Simulation summary

LaRhZn in Pnma by r²SCAN+rVV10 → K$_{0}$ 92 GPa
Y5Te7 in C2/m by r²SCAN → K$_{0}$ 36 GPa
Ca$_{8}$Nb$_{7}$O$_{19}$(AsO$_{7}$)(O$_{2}$)$_{3}$ in P1 by r²SCAN → K$_{0}$ 100 GPa
Cu$_{6}$TaNbSe$_{8}$ in F-43m by r²SCAN → K$_{0}$ 38 GPa
Mg$_{3}$Pt$_{3}$Zn$_{2}$ in P6$_{3}$/mcm by r²SCAN → K$_{0}$ 110 GPa
Y$_{5}$Au$_{2}$Si$_{2}$ in Cmce by r²SCAN → K$_{0}$ 80 GPa
Ag$_{2}$GaAlO$_{4}$ in P-3m1 by r²SCAN+rVV10 → K$_{0}$ 172 GPa
UTc2Ni in P4/mmm by r²SCAN → K$_{0}$ 229 GPa
CdZnSe2 in P-4m2 by r²SCAN+rVV10 → K$_{0}$ 60 GPa
Ti$_{3}$WC$_{4}$ in R-3m by GGA-PBEsol → K$_{0}$ 298 GPa
BaPd2As2 in I4/mmm by r²SCAN → K$_{0}$ 82 GPa
KGeON in Pca2$_{1}$ by r²SCAN → K$_{0}$ 82 GPa
ZrV$_{2}$C in Cmmm by r²SCAN+rVV10 → K$_{0}$ 160 GPa
Mg$_{2}$Si in Fm-3m by GGA-PBEsol → K$_{0}$ 56 GPa [experiment: bulk modulus = 57 GPa]
Hf$_{20}$VAg$_{3}$Sn$_{12}$ in P-31m by GGA-PBEsol → K$_{0}$ 126 GPa
SrNb$_{4}$O$_{6}$ in P4/mmm by r²SCAN → K$_{0}$ 203 GPa